Calculated properties

| compound | system | method | remark | infrared intensity (per cell, field normal to the surface) [km/mol] |
|---|---|---|---|---|
| bare Si(001) slab with the (2×1) reconstruction | band of the scissor of SiH2 bonded to Ge and Si (one mode per cell) at the reacting site after the step Si2H6(g) → Si2H5* + H* (at neighbouring atoms of two dimers in one row (bare Si and bare Ge)), 2.4 nm² per periodic cell | rev-vdW-DF2 | not checked against measurements; the product may have lower forms | 5.9 |
| α-cristobalite SiO2(101) slab bearing 4.9 single silanols (≡Si-OH) per square nanometer of surface | band of the bend of OH bonded to Si (the 3rd highest in wavenumber of 3 such; one mode per cell) at the reacting site after the step O-H* + SiMe2(NMe2)2 → O-SiMe2(NMe2)* + HNMe2, 1.6 nm² per periodic cell | r2SCAN+rVV10 | not checked against measurements; the product may have lower forms | 44 |
| (0001) surface of β-Si3N4 bearing 6.0 NH2 and 6.0 NH per square nanometer | band of the Si-N stretch of NH2 bonded to Si (mixed with the motion of the slab's own bonds; 2 modes per cell) at the reacting site before the step N-H* + SiMe3(NMe2) → N-SiMe2(NMe2)* + CH4, 1.5 nm² per periodic cell | r2SCAN+rVV10 | not checked against measurements | 44 |